compound & space group & system & method & remark & classical capture barrier from the configuration-coordinate curves (electron capture at charge -3) [eV] & Marcus capture barrier (electron capture at charge -3) [eV] & Marcus capture barrier (hole capture at charge -4) [eV] \\
\hline
o-HfO2 & Pca2_1, orthorhombic & Hf vacancy, total magnetic moment 1 μB for q = -3 and 0 μB for q = -4, metastable configuration at q = -4 & HSE06 & one charge is never the lowest (negative U); the carrier changes its orbital on the way; such barriers missed their lab check, and real ones can be far lower & 1.02 & 1.14 & 0.02 \\